We ran PBE0-D3(BJ)//ωB97X-D3(BJ) on the gas-phase dissociative ionization e⁻ + TiCp2Me2 → TiCp2Me⁺ + CH3 + 2 e⁻ (remark: not checked against measurements) and found that its thermochemical reaction threshold ΔE(0 K) is 7.89 eV.
We ran HSE06 ΔSCF on r²SCAN+rVV10 geometries on a surface O atom (bonded to Mo of the adsorbate; accepting an H bond from O; 1.4 Å above the adsorbate-free surface's top heavy atom) beside the adsorbed product of the step O-H* + MoF6 → O-MoF5* + HF on hydroxyl-covered monoclinic HfO2(-111) with OH densities of 2.3 nm⁻² (terminal) and 2.3 nm⁻² (bridging) (adsorbate coverage of 0.76 per nm²) (remark: its lab check passed, but had no case like this; the product may have lower forms; less sure, as electrons probably drifted into a level that the hole pulls down) and found that its O 1s binding energy (referenced to the vacuum level of the adsorbate-free surface, calibrated to one measured line) is 537.08 eV and its O 1s chemical shift referenced to the substrate's own O 1s line is 1.89 eV.
We ran DFT (r2SCAN) on the coincidence interface of B20 CoSi(001) with bcc Ta(110) (matched at 6:15 surface cells, rotated by 1°, Ta strained by 2.7% and -3.2%) (remark: this method missed its lab check; an idealized interface; the interface was relaxed in a higher electronic state; its electronic or magnetic state is unsure) and found that its adhesion energy is 3.81 J/m².
We ran rev-vdW-DF2 on an adlayer of acac on Si-terminated CoSi2(111) (1.12 nm² cell, acac: acetylacetonate) (remark: not checked against measurements; the surface itself rearranges; the thin slab's top layer has slid) and found that its average formation energy ΔE_form per adsorbed species at 4.5 adsorbates/nm², with gaseous CH4, H2O and H2 as references is 4.82 eV and its average formation energy ΔE_form per adsorbed species at 5.4 adsorbates/nm², with gaseous CH4, H2O and H2 as references is 5.12 eV.
When the reaction HfCl4 → HfCl4* (between the inhibitors) at a full inhibitor layer of (dimethylamino)trimethylsilane (bound by SiMe3(NMe2) → SiC5H14N* + ½ H2; 2.0 per nm²) on bare molybdenum(110) (lateral cell area: 1.54 nm²) is calculated with rev-vdW-DF2//r²SCAN+rVV10 (remark: not checked against measurements; the inhibitors move aside, over an unknown barrier), the E(adsorbed products) − E(separated reactants) is -1.45 eV.
When an O atom (neighbours In at 2.04 Å (which has 5 O), In at 2.12 Å (6 O), In at 2.13 Å (5 O); 2.6 Å from the defect) at an O vacancy (charge +2; the missing O was bonded to 4 In; nearest metals In at 2.3 Å, In at 2.5 Å, In at 2.5 Å, In at 2.6 Å and In at 3.1 Å) in non-crystalline In2O3 is calculated with LAK ΔSCF on r²SCAN geometries (remark: not checked against measurements; a learned potential made the glass; without the cell's charged background, about 0.2 eV higher per unit of positive charge), the oxygen 1s core-level binding energy minus its mean value in the film without defects is 0.01 eV.
When Ru(cyclo[CCHCHCHCH]) adsorbed on Ru(0001) precovered with 3.9 O per nm² (1.02 nm² cell) is calculated with rev-vdW-DF2, the Bader charge on the adsorbate (net) is -0.27 e, the ΔWF on adsorption is -0.80 eV and the highest-frequency harmonic mode of the adsorbate is 3100 cm^-1.
We ran rev-vdW-DF2//r²SCAN+rVV10 on the reaction GeH2(g) → GeH2* (addition to dangling bonds; the Ge atom bridges the two sites) at two bonded surface atoms (bare Ge and bare Ge) on otherwise hydrogen-terminated Ge(110) surface (1.36 nm² slab cell) (remark: not checked against measurements) and found that its reaction energy ΔE, separated reactants → product is -1.68 eV.